First-principles data

Calculations on NaCa4Hg2TlC16 [P-3m1] with r²SCAN+rVV10 yield a ΔHf of -0.13 eV/atom.

Calculations on Cu4Al3 [Cmcm] with r²SCAN yield a V/N of 12.7 Å³/atom.

With r²SCAN, we obtain for MgAl6GeP8 [Pmn21] a shear modulus of 46 GPa and a modulus of elasticity of 116 GPa.

With HSE06, we obtain for KZnZrF7 [Cmcm] a calculated direct gap Eg^dir of 8.28 eV.

With r²SCAN, we obtain for a neutral missing oxygen atom in perovskite CaNbO3 (O-rich conditions) an E_f of 5.93 eV.

Calculations on Ba3Sr2Sc4NbO13 [P4/mmm] with r²SCAN (remark: the magnetic order is undecided) yield a max. atomic moment of 0.13 μ_B, a net magnetization of 0.00 T, a magnitude of the spin polarization at the Fermi level of 32 % and an energy of the lowest non-ferromagnetic order relative to the ferromagnetic state of 4 meV per magnetic atom.

With r²SCAN, we obtain for the L12 Ni3Ge(111) surface a work function φ of 4.91 eV.

Calculations on CdZn3Te4 [P-43m] with HSEsol yield a calculated direct gap Eg^dir of 1.96 eV, a ρ_calc of 5.78 g cm⁻³ and a formation energy ΔEcp relative to the most competing phases of 9 meV per atom.